- amorphous In-Ga-Zn oxide (In:Ga:Zn = 1:3:6), O atom (bonded to 1 In and 3 Zn; 3.44 Å from the defect) at interstitial H (charge -1; as H on metal; nearest metals Zn at 1.7 Å, Zn at 1.7 Å, Ga at 2.9 Å, Zn at 3.1 Å and Ga at 3.4 Å): r2SCAN (remark: not checked against measurements; a learned potential made the glass; usually not the lowest form at this charge; without the cell's charged background, about 0.2 eV higher per unit of positive charge; with the core hole its sign may differ) O 1s binding energy shift without final-state effects, relative to the O average in the defect-free film -0.14 eV, O 1s BE shift (initial state only, same atom, defective minus pristine) -0.05 eV
- Si0.5Ge0.5(100) 2×1 with a single Cl bonded to each dimer atom, etch step Cl(g) → Cl (on its neighbour Si), with the surface's Ge-Si parted (the first reaction of Cl• near the Ge-Si dimer bond of (*Si)2(*SiCl)GeCl), near the site: one Si atom starts bonded to Cl at 2.04, Ge at 2.38, Ge at 2.39, Ge at 2.46 Å, 1.22 nm² cell: RPBE//r2SCAN+rVV10 (remark: not checked against measurements; one random arrangement of the alloy; without the halogen atom's spin-orbit coupling) adsorption energy of the unreacted molecule (negative = exothermic) -0.08 eV
- bare (0001)-oriented slab of hexagonal La2O3, surface O atom (bonded to 3 La, and to C of the adsorbate; 0.5 Å above the adsorbate-free surface's top heavy atom) beside intact adsorbed acetic acid, coverage 0.83 per nm²: r2SCAN ΔSCF on r2SCAN+rVV10 geometries (remark: its lab check passed, but had no case like this; at best metastable, as a reacted form is lower; a little less sure, as it converged slowly) O 1s core ionization energy (relative to the vacuum level of the surface with no adsorbate, calibrated using one experimental peak) 535.22 eV
- missing O atom with added H near the Al2O3-on-As-terminated-In0.5Ga0.5As(001) interface, 5.2 Å into the amorphous Al2O3 from interface 1, the upper As-terminated (001) face of In0.5Ga0.5As against Al2O3: HISS (remark: one site in one model; not checked against measurements) Eb(H) at constant q = +1 (vs. free H atom, Eb > 0 means bound) 3.58 eV
- metal–ferroelectric–metal stack (P4mm KNbO3 (001) film, RuAl (001) electrodes with Ru termination, short-circuited), 16 cation planes thick, ending in NbO2 below and KO above, CsCl-type RuAl strained to fit the film, abrupt single-domain model, polarized away from the top interface: PBEsol with a finer k-mesh on r2SCAN+rVV10 geometries (remark: the same calculation in HSE06 missed its lab check; the electrode is strained by up to 5.8%; sensitive to the k-mesh; carriers spilled into the film in r2SCAN+rVV10, so barriers and fields reflect a pinned band edge, not the interface) Schottky barrier for electrons ΦBn (P away from the contact) 0.08 eV, φBn at the interface where P points from the film into the electrode -0.25 eV, hole Schottky barrier height with polarization pointing away from the interface 1.47 eV, hole Schottky barrier height with polarization pointing toward the interface 1.80 eV
- amorphous In-Ga-Zn oxide (In:Ga:Zn = 2:3:1), Ga atom (bonded to 4 O at 1.85 to 1.95 Å), defect-free, quenched sample 7: r2SCAN with semicore states (remark: such values missed their lab check; a learned potential made the glass) ⁷¹Ga quadrupole coupling C_Q (eQV_zz/h) -27.1 MHz
- Al(CH3)F2 adsorbate on D0₂₃-type ZrAl3(110), Al termination: RPBE//rev-vdW-DF2 (remark: the same calculation in rev-vdW-DF2 missed its lab check on binding energies) harmonic-oscillator adsorption free energy at 10 Pa, 200 °C -0.02 eV, harmonic-oscillator adsorption free energy at 10 Pa, 300 °C 0.25 eV, harmonic-oscillator adsorption free energy at 10 Pa, 400 °C 0.51 eV
- HfC (space group Fm-3m, #225), Ni_Hf: optB86b-vdW on r2SCAN geometries (remark: not checked against measurements) heat of solution of nickel (references: bulk Ni and bulk Hf) 5.89 eV
- 2H-MoSe2 (P63/mmc) with W on 4.17% of the Mo sites (6.7×10²⁰ cm⁻³), bulk layered crystal, periodic array of neutral dopants, at the undoped r2SCAN+rVV10 lattice, no spin-orbit coupling: TASK on r2SCAN+rVV10 geometries (remark: not checked against measurements) doped-to-undoped conduction band velocity ratio at the filling level for one electron per dopant, corrected for supercell band folding 1.02, Bloch spectral weight of the unfolded CB where EF would lie if each dopant donated one electron 97 %, W character of the CB (at EF for 1 e⁻ per dopant) 1.7 %, wavefunction weight of the undoped conduction band on the replaced atom, at the nominal Fermi level for one electron per impurity atom 3.1 %
- a-In–Ga–Zn–O with cation ratio In:Ga:Zn = 3:2:1, O atom (bonded to 3 In and 1 Zn; 2.95 Å from the defect) at an O vacancy holding one H (charge +1; as H on metal; the missing O was bonded to 1 Ga and 3 Zn; nearest metals Ga at 1.8 Å, Zn at 2.1 Å, Zn at 2.4 Å, Zn at 2.5 Å and In at 3.2 Å): r2SCAN (remark: such values missed their lab check; a learned potential made the glass; the sign means little, as η is near 1) electric quadrupole coupling constant C_Q of the O-17 nucleus 1.92 MHz, quadrupolar asymmetry parameter ηQ 0.90
- B1 MgO, Nb_Mg, charge +1, spin 1, about D4h symmetry, nucleus: Nb with 6 O at 2.11 to 2.18 Å, part of the defect and with the most spin: DD-PBE0 on HSE06 geometries (remark: transition-metal guests' couplings missed their lab check; the orbital term is left out, and may be large) dipolar ⁹³Nb hyperfine coupling T (A∥ = A_iso + 2T) 49.0 MHz
- amorphous In-Ga-Zn oxide (In:Ga:Zn = 3:1:1), O atom (bonded to 3 In; 1.91 Å from the defect) at interstitial H (charge +1; as a hydroxyl; nearest metals Ga at 2.4 Å, In at 2.6 Å, Ga at 2.6 Å, In at 2.9 Å and In at 2.9 Å): r2SCAN (remark: such values missed their lab check; a learned potential made the glass) electric quadrupole coupling constant C_Q of the O-17 nucleus 4.42 MHz, quadrupolar asymmetry parameter ηQ 0.35
- gallium zinc oxide (amorphous, 1 Ga per 2 Zn), O atom (bonded to 1 Ga and 3 Zn; 2.74 Å from the defect) at an O vacancy with one H 3.8 Å away (charge -1; as H on metal; the missing O was bonded to 2 Ga and 1 Zn; the metals nearest to the vacant site are Zn at 1.7 Å, Ga at 1.8 Å, Zn at 2.1 Å, Zn at 2.4 Å and Zn at 2.8 Å): HSE06 on r2SCAN geometries (remark: such values missed their lab check; a learned potential made the glass; metals trap two of the electrons, and in HSE06 such forms are almost never as stable as charge +1; the sign means little, as η is near 1) electric quadrupole coupling constant C_Q of the O-17 nucleus 1.04 MHz
- InF3 (01-12), ligand transfer F* + CCl4 → Cl* + CFCl3, which hands Cl to a top In atom (originally bonded to 6 F), 1.17 nm² cell: r2SCAN+rVV10 (remark: not checked against measurements; includes a rearrangement after desorption) product desorption energy 0.01 eV
- (0001) surface of β-Si3N4 terminated by NH2 (6.0 nm⁻²) and NH (6.0 nm⁻²), etch step (*N)SiF3 + H(g) → *N• + SiHF3(g) (H• breaking the last Si-N back bond, from the Si side; once the site has reacted with 2 HF), 1.50 nm² cell: HSE06-D3(BJ)//r2SCAN+rVV10 (remark: this method missed its lab check on barriers; a lower path may exist; any barrier to the etchant's arrival is left out; semilocal DFT tends to lower or remove radicals' barriers; the saddle covers only a later part of the step; the saddle covers only part of the step) reverse barrier height measured from the adsorbed product state 0.36 eV
- bare rutile TiO2(110), ordered monolayer of the carboxylic acid C8H8O2 (R-COOH → RCOO* + H*, R = benzyl, H* on a surface anion), 5.23 molecules per nm², 2 per cell: rev-vdW-DF2 (remark: this kind of calculation missed its lab check; sensitive to the slab's thickness; such tilts were far too large; not every molecule is bonded to the surface; protons moved, so the layer isn't quite the equation's product) average cant angle of the tails, measured from the surface normal 41.5 °
- monoclinic ZrO2, (Mg_Zr–Mg_Zr) defect complex, in its lowest form at each charge: HSE06 (remark: not checked against measurements) lowest diagonal component of the elastic dipole tensor in its principal axes, for charge state -2 and a Fermi level at the valence band edge (positive if it swells the crystal) -8.8 eV, middle of the three eigenvalues of the elastic dipole P, charge state q = -2, Fermi level pinned at the VBM, P > 0 for expansion -5.5 eV, P_max(q = -2, EF = E_VBM), largest eigenvalue of the elastic dipole tensor (positive = expansion) 6.2 eV
- (10-11) face of ruthenium with one zirconium atom incorporated substitutionally in its first atomic layer: RPBE on rescaled rev-vdW-DF2 geometries (remark: the same calculation in rev-vdW-DF2 missed its lab check on pure metals) substitution energy E_sub (Zr on the Ru site, elemental solid reference states) -1.67 eV, E_segr from a like site at 4.4 Å depth to this site (negative if exothermic) -1.27 eV
- YAG (Y3Al5O12) (space group Ia-3d), Ag on Y's site: DD-RSH-CAM (remark: a further charge may be stable) lowest stable defect charge state -2 e
- thermal ALD of HfSi on Si-terminated HfSi(210) (axes b < c < a) from HfCp2Cl2, then SiH2Cl2, doses: 10 Pa for 2 s then 100 Pa for 10 s, with 5 s purges: a mean-field microkinetic model on rev-vdW-DF2 (worse than guessing on published processes) (remark: this model missed its lab check; the model has no sink for the precursor's carbon, so any that stays limits growth; no growth of HfSi, with solid SiC favoured; that may be false, as this functional puts deposition too far uphill) net growth per cycle of hafnium at a deposition temperature of 100 °C 0.00 atoms/nm², net growth per cycle of silicon at a deposition temperature of 100 °C 0.00 atoms/nm², net growth per cycle of hafnium at a deposition temperature of 200 °C 0.00 atoms/nm², net growth per cycle of silicon at a deposition temperature of 200 °C 0.00 atoms/nm², net growth per cycle of hafnium at a deposition temperature of 300 °C 0.00 atoms/nm², net growth per cycle of silicon at a deposition temperature of 300 °C 0.00 atoms/nm²
- 2H-AlN, (V_N–Zr_Al) defect complex, charge -1, spin 1/2, about Cs symmetry, nucleus: Al with 4 N at 1.87 to 1.90 Å, 5.3 Å from the atom with the most spin, mean of 2 alike: HSE06 (remark: the isotropic part lacks core polarization) aluminum-27 A-tensor principal value closest to zero 25.8 MHz, ²⁷Al principal hyperfine constant Aii (middle in magnitude) 26.0 MHz, principal ²⁷Al hyperfine coupling of largest magnitude 31.4 MHz
- reaction Al(CH3)3* → Al(CH3)2* + CH3* on Al-terminated γ-TiAl(110) precovered with 6.6 I per nm², 1.37 nm² cell: optB88-vdW//rev-vdW-DF2 (remark: the same calculation in rev-vdW-DF2 missed its lab check on clean surfaces' barriers; the saddle has no imaginary mode on a rigid slab; the surface itself rearranges; the layer rearranges into a higher form than its reference, and a lower one may exist; may include a further rebuilding of the surface; getting through the layer probably has a higher barrier) ETS − E(gas-phase reactant) 1.47 eV
- an O vacancy with added N near the interface of amorphous HfO2 on amorphous SiO2, 2.0 Å into the amorphous HfO2 from interface 1: HSE06 (remark: one site in one model) net spin magnetic moment in charge state 0 1 μ_B, shortest interatomic distance from the N atom to a bonded neighbour, Hf, charge state 0 2.184 angstrom, Q(N) from IAO analysis, charge state 0 -0.74 e, maximum Hirshfeld spin moment on a single atom (N), charge state 0 0.65 μ_B
- adsorbed CH3OH splitting into adsorbed CH3 and OH on Ir(211) predosed with 1.6 (Cp) per nm², 1.82 nm² cell: optB88-vdW//rev-vdW-DF2 (remark: the same calculation in rev-vdW-DF2 missed its lab check on clean surfaces' barriers) Ea from the adsorbed reactant 1.49 eV, reverse activation energy relative to the separately adsorbed products 2.50 eV, ETS − E(gas-phase reactant) 0.67 eV
- fluorinated monoclinic HfO2(-111), with 18.3 F per nm², reaction Hf* + 4 F* + 4 SiCl4(g) → Hf vacancy + HfCl4(g) + 4 SiFCl3(g) at a top Hf atom (originally bonded to 6 F; already out on the surface, 6.3 Å from its lattice site), in a rebuilt form of the surface, 1.31 nm² cell: ωB97M-V//r2SCAN+rVV10 (remark: r2SCAN+rVV10 missed its lab check on which materials etch; the surface has many rebuilt forms, and lower ones may exist; the surface is metastable, as it has a lower form) overall reaction energy, normalised to the number of atoms removed 1.26 eV
- bare α-quartz SiO2(0001), closed by siloxane bridges, band of the Si-N stretch of N bonded to two C and Si (mixed with the symmetric N-C stretch of CH3 bonded to N; motion of the slab's own bonds; one mode per cell) at the reacting site after the step SiMe3(NMe2) → SiMe3* + NMe2*, 1.4 nm² cell: PBEsol (remark: the product may have lower forms) avg. bond length (stretching bonds) 1.725 angstrom
- single Al adatom on the Mo(211) surface: r2SCAN+rVV10 (remark: this method missed its lab check on barriers; the slab's magnetism may be an artefact) activation energy for adatom hopping along the easiest direction 0.452 eV, Ed (hopping, second easiest direction) 1.881 eV, E_exch, barrier for swapping with a top-layer atom 1.746 eV
- am-Ta2O5 with a surface OH concentration of 4.7 per nm², surface Ta atom (bonded to 5 O, and to O of the adsorbate; 1.9 Å below the adsorbate-free surface's top heavy atom) beside intact adsorbed EtOH, coverage 0.79 per nm²: HSE06 ΔSCF on r2SCAN+rVV10 geometries (remark: its lab check passed, but had no case like this; one small patch, and a learned potential made the glass; the surface is metastable, as it has a lower form; its calibration, in a metal, may not carry over; less sure for a transition metal in a compound) Ta 4f7/2 core ionization energy (relative to the vacuum level of the surface with no adsorbate, calibrated using one experimental peak) 31.55 eV
- interstitial H near the interface of HfSiO4 on Si(001), 0.2 Å into the amorphous HfSiO4 from interface 2, the lower (001) face of Si against HfSiO4, bonded to 2 Si at charge +1, bonded to 1 Si at charge -1: r2SCAN (remark: one site in one model; the same calculation in HSE06 missed its lab check) Hubbard U of the defect level, U_eff, with q = 0 as the middle charge state 0.29 eV
- ZB GaAs, (Zn_Ga–Si_As) defect complex, charge 0, atom: Si with 3 Ga at 2.38 to 2.39 Å and 1 Zn at 2.53 Å, part of the defect: r2SCAN ground-state q_Bader(Si) -0.10 e
- the reaction NH* + O* → OH* + N* on Al-terminated Ni2Al3(10-11): rev-vdW-DF2 (remark: this method missed its lab check; a much lower path may exist) E_act vs. separately adsorbed reactants 1.85 eV
- TiSi (space group Pnma, #62), migration of the He interstitial: r2SCAN+rVV10 on rescaled r2SCAN geometries (remark: not checked against measurements) migration energy for three-dimensional diffusion excluding zero-point energy 1.04 eV, ZPE-corrected 3D migration barrier (ZPE from r2SCAN) 1.07 eV